[DFT-PBEsol] W2Ru5Co (space group Amm2), neutral O interstitial, 32-atom cell: N(E) within ~0.4 eV of E_F = 0.840 states/eV per atom
[DFT-HSE06] δ-strontium metasilicate, Cr-on-Si substitution (site 3 of 3), site fraction 1/6: lattice parameter along the a axis = 6.972 Å, unit cell dimension b = 6.990 Å, unit-cell parameter c = 9.813 Å, doped-site bond distance d_avg, averaged over the 4 nearest neighbours = 1.758 Å, ΔV_atom/V_atom = 0.896 %
[DFT (LDA)] RhNiF6 (space group R-3, No. 148) (remark: doubtful): volume per atom = 10 Å³ per atom
[BEEF-vdW] Y3Mg5 (space group Cmmm, No. 65), neutral Mg vacancy (site 2 of 3), 32-atom cell, Y-rich growth conditions (remark: doubtful: it includes the strain energy of another functional's geometry): defect formation enthalpy ΔH_f = 1.3 eV